{"formula": "fluorinated monoclinic HfO2(001), with 7.6 bridging F per nm²", "case": "surface Hf atom (bonded to 4 O and 2 F, and to F of the adsorbate; 1.1 Å below the adsorbate-free surface's top heavy atom) beside intact adsorbed CHF3, coverage 0.95 per nm²", "xc": "r2SCAN on r2SCAN+rVV10 geometries", "remark": "one of several forms of this termination; the surface is metastable, as it has a lower form", "ground-state QTAIM charge of Hf [e]": 2.66, "Bader charge of Hf with the core hole (hole charge included) [e]": 2.84}
{"formula": "α-cristobalite SiO2(101) with a single-silanol density of 4.9 nm⁻²", "case": "band of the antisymmetric deformation of CH3 bonded to O (6 modes per cell) at the reacting site before the step O-Hf(OMe)3* + H2S → O-Hf(OMe)2(SH)* + MeOH (earlier: Hf(OMe)4 monomer binds at O-H and loses OMe as MeOH), 1.6 nm² cell", "xc": "PBEsol", "remark": "not checked against measurements", "integrated IR absorption intensity per cell, polarised along the surface normal [km/mol]": 6.4}